[PBEsol] triclinic MnGa₂S₂Se₂ (P1, #1): theoretical widest band gap in the vicinity of the Fermi level = 0.749 eV, theoretical occupied-unoccupied gap = 0.749 eV
[PBEsol] monoclinic rubidium iron iodide (Rb₂FeI₄) (P2₁, #4): theoretical widest band gap in the vicinity of the Fermi level = 0.837 eV, theoretical occupied-unoccupied gap = 0.000 eV
[HSE06] tetragonal cadmium fluoride (CdF₂) (P4₂/mnm, #136), In-on-Cd substitution, 1 out of 8: theoretical widest band gap in the vicinity of the Fermi level = 4.455 eV, theoretical occupied-unoccupied gap = 0.000 eV [lab value: undoped CdF2 (Fm-3m): band gap 8.0 eV (approximate)]
[HSE06+D3(BJ)] triclinic hafnium zirconium titanium selenide (Hf₂ZrTiSe₈) (P1, #1), Cl-on-Se substitution (site 4 of 8), 1 out of 16: theoretical widest band gap in the vicinity of the Fermi level = 0.277 eV, theoretical occupied-unoccupied gap = 0.000 eV